First-principles data

Compound	Symmetry	Functional	Result
EuPdIn₂	Cmcm, no. 63	r²SCAN	absolute value of the nuclear quadrupole coupling constant of palladium 127 MHz; highest pure quadrupole resonance frequency of palladium 37.0 MHz; EFG V_zz (In) 7.68 ×10²¹ V/m²; asymmetry parameter of the electric field gradient at In 0.41; absolute value of the nuclear quadrupole coupling constant of indium 143 MHz; highest pure quadrupole resonance frequency of indium 23.6 MHz
CaLa₂Au	Cmcm, no. 63	r²SCAN	absolute value of the nuclear quadrupole coupling constant of lanthanum 36.8 MHz; highest pure quadrupole resonance frequency of lanthanum 7.38 MHz
La₂NiSb₄	P4̄m2, no. 115	r²SCAN+rVV10	absolute value of the nuclear quadrupole coupling constant of nickel 3.10 MHz; highest pure quadrupole resonance frequency of nickel 1.55 MHz
CsSrTaS4	P21/m	r²SCAN+rVV10	absolute value of the nuclear quadrupole coupling constant of strontium 29.8 MHz; highest pure quadrupole resonance frequency of strontium 4.90 MHz; EFG V_zz (Ta) -9.43 ×10²¹ V/m²; asymmetry parameter of the electric field gradient at Ta 0.53; absolute value of the nuclear quadrupole coupling constant of tantalum 723 MHz; highest pure quadrupole resonance frequency of tantalum 150 MHz
CrCoRu	P2₁/m, no. 11	r²SCAN	absolute value of the nuclear quadrupole coupling constant of cobalt 11.4 MHz; highest pure quadrupole resonance frequency of cobalt 2.30 MHz; EFG V_zz (Ru) 2.08 ×10²¹ V/m²; asymmetry parameter of the electric field gradient at Ru 0.50; absolute value of the nuclear quadrupole coupling constant of ruthenium 23.1 MHz; highest pure quadrupole resonance frequency of ruthenium 6.63 MHz
LaNiZn₁₁	C2/m, no. 12	r²SCAN	absolute value of the nuclear quadrupole coupling constant of nickel 5.19 MHz; highest pure quadrupole resonance frequency of nickel 2.94 MHz
CaFeRuB₂	I4̄m2, no. 119	r²SCAN	absolute value of the nuclear quadrupole coupling constant of boron 1.49 MHz; highest pure quadrupole resonance frequency of boron 0.752 MHz
RaFeOsO₆	P312, no. 149	r²SCAN+U	absolute value of the nuclear quadrupole coupling constant of oxygen 3.93 MHz; highest pure quadrupole resonance frequency of oxygen 1.09 MHz
LaGaTeO₆	P3̄1c, no. 163	r²SCAN	absolute value of the nuclear quadrupole coupling constant of gallium 6.30 MHz; highest pure quadrupole resonance frequency of gallium 3.15 MHz; EFG V_zz (Te) 1.82 ×10²¹ V/m²; asymmetry parameter of the electric field gradient at Te 0.00; EFG V_zz (O) 9.71 ×10²¹ V/m²; asymmetry parameter of the electric field gradient at O 0.60
Ca2MgPt4Ga3	P-4m2	r²SCAN	absolute value of the nuclear quadrupole coupling constant of magnesium 0.376 MHz; highest pure quadrupole resonance frequency of magnesium 0.113 MHz
ErZnIn	P6₃/mmc, no. 194	r²SCAN	absolute value of the nuclear quadrupole coupling constant of indium 155 MHz; highest pure quadrupole resonance frequency of indium 25.9 MHz
MgHf	R-3m	r²SCAN	absolute value of the nuclear quadrupole coupling constant of hafnium 1470 MHz; highest pure quadrupole resonance frequency of hafnium 315 MHz
KGaI₂	Cm, no. 8	r²SCAN+rVV10	absolute value of the nuclear quadrupole coupling constant of gallium 6.75 MHz; highest pure quadrupole resonance frequency of gallium 3.71 MHz
La₂Rh₃ZnSb₄	P4̄m2, no. 115	r²SCAN	absolute value of the nuclear quadrupole coupling constant of zinc 6.70 MHz; highest pure quadrupole resonance frequency of zinc 2.01 MHz
GaAlBi	P2₁/m, no. 11	r²SCAN	absolute value of the nuclear quadrupole coupling constant of aluminum 5.26 MHz; highest pure quadrupole resonance frequency of aluminum 1.58 MHz; EFG V_zz (Bi) 32.2 ×10²¹ V/m²; asymmetry parameter of the electric field gradient at Bi 0.68; absolute value of the nuclear quadrupole coupling constant of bismuth 328 MHz; highest pure quadrupole resonance frequency of bismuth 52.6 MHz
CaPdBi₂	Cmcm, no. 63	r²SCAN+rVV10	absolute value of the nuclear quadrupole coupling constant of palladium 17.3 MHz; highest pure quadrupole resonance frequency of palladium 5.05 MHz; EFG V_zz (Bi) 35.1 ×10²¹ V/m²; asymmetry parameter of the electric field gradient at Bi 0.20; absolute value of the nuclear quadrupole coupling constant of bismuth 358 MHz; highest pure quadrupole resonance frequency of bismuth 59.5 MHz